Computed values

* α-aluminum(III) oxide in #167, F atom occupying an O lattice site complexed with a F atom occupying an O lattice site, charge +1, spin 1/2, about C2 symmetry, nucleus: Al with 4 O at 1.80 to 1.99 Å, with the most spin, mean of 2 alike: r2SCAN on HSE06 geometries (remark: this charge is never the stable one) ²⁷Al CQ -2.09 MHz, Voronoi spin population of the atom 0.229 electrons
* wurtzite aluminium nitride, vacancy on the Al sublattice complexed with a Ga atom occupying an Al lattice site, charge -2, spin 1/2, about Cs symmetry, nucleus: Al with 4 N at 1.86 to 1.90 Å, 1.86 Å from the atom with the most spin, mean of 2 alike: PBEsol on HSE06 geometries ²⁷Al CQ 3.64 MHz, Voronoi spin population of the atom 0.002 electrons